With ωB97M-V//r2SCAN+rVV10, we obtain for the reaction Hf(C2H5)3* + F* + Zn(C2H5)2(g) → Hf(C2H5)4* + ZnF(C2H5)(g) at a top Hf atom (originally bonded to 6 F; already out on the surface, 6.3 Å from its lattice site) on fluorinated monoclinic HfO2(-111), with 18.3 F per nm² (in a rebuilt form of the surface, 1.31 nm² cell) (remark: not checked against measurements; includes a rearrangement of the surface; the surface has many rebuilt forms, and lower ones may exist; the surface is metastable, as it has a lower form) a ligand uptake energy (negative = exothermic) of 2.07 eV.